Computed values

SevenNet-l3i5 (machine-learned potential) gives scandium aluminate (No. 8) (ε_[100] = -1.6%, uniaxial) a strain-induced change in total energy of 1.237 meV per atom and an axial stress under uniaxial loading (tensile positive) of -2.216 GPa. Experiment gives BaTiO3 (perovskite, P4mm) a band gap of 3.3 eV (approximate). GGA-PBE gives rhombohedral BaTiO3 (R3m) a computed VBM–CBM gap of 2.62 eV. MACE-MPA-0 (machine-learned potential) gives Ta3VS8 (P3m1) (remark: doubtful: it includes the strain energy of another functional's geometry) an E$_{form}$ of -0.98 eV per atom. In the lab, IrSe2 (Pnma) shows an optical gap of 1.0 eV (300 K, direct, approximate). r²SCAN gives IrSe2 (Pa-3) a computed VBM–CBM gap of 0.00 eV.